crystal & symmetry & method & remark & result \\
\hline
PdMgO3 & R-3 & r2SCAN & doubtful & direction-averaged hole mass m_h (harmonic mean) 3.044 m0 \\
CoBaS2O8 & C2/m & r2SCAN+rVV10 & doubtful & direction-averaged hole mass m_h (harmonic mean) 6.507 m0 \\
MgP2 & Pna21 & HLE17 & - & direction-averaged hole mass m_h (harmonic mean) 1.066 m0 \\
In2TiCl6 & C2/m & r2SCAN+rVV10 & doubtful & direction-averaged hole mass m_h (harmonic mean) 0.742 m0 \\
Pt3KCsSe4 & Fmm2 & PBEsol & - & direction-averaged hole mass m_h (harmonic mean) 0.725 m0; Voigt–Reuss–Hill shear modulus 6.82 GPa; E_VRH 18.18 GPa; maximum phonon frequency at Γ (simulation cell) 237.3 cm^-1; K2Pt3Se4–Cs2Pt3Se4 mixing energy (Fmmm endmembers as reference) 4.479 meV/atom; isotropic Poisson ratio (VRH) 0.332 \\
Mg2Li2RbCsO4 & Cm & AM05 & doubtful & direction-averaged hole mass m_h (harmonic mean) 2.669 m0 \\
TiBaAs2O8 & P-3 & r2SCAN & doubtful & direction-averaged hole mass m_h (harmonic mean) 1.920 m0 \\
Rb3AgI2 & Immm & HLE17 & - & direction-averaged hole mass m_h (harmonic mean) 2.061 m0 \\
PbBaTe2 & R-3m & GLLB-SC & - & direction-averaged hole mass m_h (harmonic mean) 0.488 m0 \\
Li2KSb & R3m & r2SCAN & doubtful & direction-averaged hole mass m_h (harmonic mean) 0.436 m0 \\
TlPbTeBr & R3m & PBEsol & - & direction-averaged hole mass m_h (harmonic mean) 0.279 m0; Voigt–Reuss–Hill shear modulus 10.65 GPa; E_VRH 28.36 GPa; elastic tensor component C11 39.66 GPa; elastic tensor component C12 21.00 GPa \\
LiSbAs2 & I-42d & r2SCAN & - & direction-averaged hole mass m_h (harmonic mean) 0.236 m0 \\
Sb2Sc2Se3STe2 & Cm & AK13 & - & direction-averaged hole mass m_h (harmonic mean) 0.631 m0 \\
InCdTlI3Br3 & P1 & r2SCAN & - & direction-averaged hole mass m_h (harmonic mean) 1.060 m0; maximum phonon frequency at Γ (simulation cell) 163.4 cm^-1; TlCdInBr6–TlCdInI6 mixing energy (P312 endmembers as reference) -0.168 meV/atom \\
SnAu2S3 & Cc & PBEsol+D3(BJ) & - & direction-averaged hole mass m_h (harmonic mean) 0.894 m0 \\
GaAlSe5 & I-4 & LDA & doubtful & direction-averaged hole mass m_h (harmonic mean) 0.541 m0 \\
PtSnHfS6 & P312 & vdW-DF-cx & doubtful & direction-averaged hole mass m_h (harmonic mean) 1.102 m0 \\
CaSrCs2Br6 & Fm-3m & BEEF-vdW & doubtful & direction-averaged hole mass m_h (harmonic mean) 1.759 m0 \\
ZnY2GeO6 & R-3 & PBEsol & doubtful & direction-averaged hole mass m_h (harmonic mean) 1.708 m0 \\
InHgBr & F-43m & PBEsol & doubtful: the gap is so narrow that the bands may be inverted & direction-averaged hole mass m_h (harmonic mean) 0.151 m0 \\
Bi4TeSO12 & C222 & rMS-RPBEl & doubtful & direction-averaged hole mass m_h (harmonic mean) 1.782 m0 \\
Hf4PtS6Se4 & P3m1 & rVV10 & - & direction-averaged hole mass m_h (harmonic mean) 2.065 m0 \\
MgAl2HfO6 & R3 & HSE06 & doubtful & direction-averaged hole mass m_h (harmonic mean) 1.085 m0 \\
SnPbMg2Se4 & P2/m & r2SCAN & - & direction-averaged hole mass m_h (harmonic mean) 0.273 m0 \\
MgPbP2O8 & C2/m & PBEsol & - & direction-averaged hole mass m_h (harmonic mean) 2.034 m0; Voigt–Reuss–Hill shear modulus 50.64 GPa; E_VRH 124.0 GPa; isotropic Poisson ratio (VRH) 0.225; polycrystalline longitudinal sound velocity 5.423 km s⁻¹ \\
TlNaS & P4/nmm & r2SCAN+rVV10 & doubtful & direction-averaged hole mass m_h (harmonic mean) 1.555 m0 \\
AuS2Cl & C2221 & r2SCAN+D4 & doubtful & direction-averaged hole mass m_h (harmonic mean) 0.810 m0 \\
SnIn2MgS4 & I-42m & r2SCAN & - & direction-averaged hole mass m_h (harmonic mean) 0.530 m0 \\
Zn3MnSe4 & P-42m & N12 & doubtful & direction-averaged hole mass m_h (harmonic mean) 0.526 m0 \\
Sn3TeSeI2 & Cm & LDA & doubtful & direction-averaged hole mass m_h (harmonic mean) 0.102 m0 \\
AlInSc2N4 & P2/m & mTASK & doubtful & direction-averaged hole mass m_h (harmonic mean) 0.475 m0 \\
LaPO4 (lanthanum orthophosphate) & I41/a & rMS-RPBEl & - & direction-averaged hole mass m_h (harmonic mean) 2.752 m0 \\